Calculations on an O atom (neighbours Zn at 1.90 Å (which has 2 O), Zn at 1.99 Å (4 O), In at 2.21 Å (6 O); 2.29 Å from the defect) at an O vacancy holding one H (charge 0; as H on metal; the missing O was bonded to 1 In and 3 Zn; nearest metals Zn at 1.8 Å, Zn at 1.9 Å, In at 2.1 Å, Zn at 2.3 Å and Zn at 3.4 Å) in InGaZnO4 (amorphous, low density, 4.75 g/cm³) with HSE06 on r2SCAN geometries (remark: a learned potential made the glass; this form is never the stable one in HSE06) yield a s-like net spin within the atom's PAW radius of 0.006 electrons and a p contribution to the atom's net spin in its projector augmented-wave (PAW) sphere of 0.064 electrons.